{"formula": "CN₂Nb₃", "sg": "P6̄m2", "case": "V_N× center, 24-atom cell, from the pure elements", "xc": "GGA-PBE", "formation energy [eV]": 3.60}
{"formula": "CdHgS2", "sg": "Cm", "case": "neutral Hg interstitial, under -2.4% of biaxial strain in the (10-10) plane, 32-atom cell, from the pure elements", "xc": "rev-vdW-DF2", "remark": "doubtful: it includes the strain energy of another functional's geometry", "formation energy [eV]": 2.08}